Calculated properties

When τ4-FeAl$_3$Si$_2$ (001) in Pbcn, orthorhombic (NM calculation) is calculated with GGA-PBEsol, the surface energy σ is 1.48 J/m2.

We ran r²SCAN on KLiBeF$_4$ (10$\bar{1}$1) in P6$_3$, hexagonal and found that its surface energy σ is 0.50 J/m2.

When SrMg$_2$P$_2$ (20$\bar{2}$1) in P$\bar{3}$m1, trigonal is calculated with r²SCAN, the surface energy σ is 0.82 J/m2.

When SeI$_2$ (100) in P4$_2$/mnm, tetragonal is calculated with r2SCAN+rVV10, the surface energy σ is 0.12 J/m2.

We ran r2SCAN+rVV10 on the (100) surface of Li2CaSiSe4 in I-42m and found that its surface energy σ is 0.44 J/m2.

We ran r²SCAN on the (001) surface of V5Te4 in C2/m and found that its surface energy σ is 0.29 J/m2.

When Mn$_9$Fe$_4$Ga$_{11}$ (210) in Cmmm, orthorhombic is calculated with r²SCAN, the surface energy σ is 1.33 J/m2.

We ran r2SCAN+rVV10 on a (110) slab of sinoite (Si$_2$ON$_2$) and found that its surface energy σ is 2.17 J/m2.

When Zr$_5$CdPb$_3$ (10$\bar{1}$0) in P6$_3$/mcm, hexagonal is calculated with r²SCAN, the surface energy σ is 1.22 J/m2.

We ran r²SCAN on the (11-2) surface plane of Sr2IrNbO6 in No. 12 (remark: may be polar) and found that its surface energy σ is 1.53 J/m2.

We ran r²SCAN on Ta$_2$Be (111) in I4/mcm, tetragonal and found that its surface energy σ is 3.10 J/m2.

We ran r²SCAN on Sc$_3$Ni$_2$Zn$_3$ (11$\bar{2}$1) in P$\bar{6}$2m, hexagonal (NM calculation) and found that its surface energy σ is 1.36 J/m2.

We ran r²SCAN on Co$_2$AlGe (110) in Fm$\bar{3}$m, cubic and found that its surface energy σ is 1.59 J/m2.

When CsSbO$_2$ (010) in C2/c, monoclinic is calculated with r²SCAN, the surface energy σ is 0.13 J/m2.

When the (210) surface of Ca3Rh4Ge13 in Pm-3n is calculated with r²SCAN (remark: perhaps lowered by a distortion), the surface energy σ is 0.88 J/m2.

We ran r²SCAN on Cs$_2$LiVO$_4$ (010) in Cmc2$_1$, orthorhombic and found that its surface energy σ is 0.16 J/m2.